DFT results

titania (TiO$_2$) (space group P3$_1$21, trigonal) by PBE (remark: doubtful: it includes the strain energy of another functional's geometry) → ΔE relative to P6222 0.04 meV/atom
carbon dioxide (CO$_2$) (space group P3$_1$21, trigonal) by r²SCAN → ΔE relative to P6222 -174.2 meV/atom
rutile-type silicon dioxide by non-SCC DFTB (tight binding) → ΔE relative to P6222 160.7 meV/atom
rutile germania (space group P4$_2$/mnm, tetragonal) by PBE+D3(BJ) → ΔE relative to P6222 -145.5 meV/atom
fluorite-type stannic oxide by PBEsol (remark: doubtful) → ΔE relative to P6222 -252.2 meV/atom